Crystal  Symmetry  Case  Functional  Result
RbS3  C2  -  r2SCAN+rVV10  dn_avg/dP 107.02 10⁻³ per GPa; max. AOFM for longitudinal acoustic waves 699.89 10⁻¹⁵ s³/kg; maximum n⁷p²/(ρv) for Brillouin scattering 7325.2 10⁻⁹ m² s/kg
Rb4CdSbCl3  Pmn21  -  HSE06  enthalpy of formation -1.51 eV/atom
Li4SrSb2  R-3m  temperature: 600, bands: hse06, doping: 20  Boltzmann transport with scattering in proportion to the density of states (r2SCAN's bands fitted to HSE06's, with spin-orbit coupling)  thermoelectric power for 10²⁰ electrons/cm³ at 600 K assuming a relaxation time inversely proportional to the density of states -163 uV/K; Seebeck coefficient at 600 K and a hole concentration of 10²⁰ cm⁻³ (scattering rate proportional to the DOS) 65 uV/K
KScSeS  P2/m  -  r2SCAN+rVV10, with polar phonons by Feynman's polaron  hole large-polaron effective mass 0.713 mₑ
RhIrPt  Pnma  -  r²SCAN  calculated electronic band gap 0.00 eV
NaSi2P3  Cc  -  r2SCAN+rVV10  volume 20.0 Å³/atom
K2BrClF2  C2/m  -  r2SCAN+rVV10  volumetric mass density 2.37 g/cc; ΔE vs. competing phases 52 meV/atom; crystal binding energy relative to isolated atoms 3.06 eV/atom
Sc3As2Te  P-3m1  -  r2SCAN+rVV10  volumetric mass density 5.22 g/cc; ΔE vs. competing phases 24 meV/atom; crystal binding energy relative to isolated atoms 5.12 eV/atom; density of states at the Fermi level 0.27 per eV per atom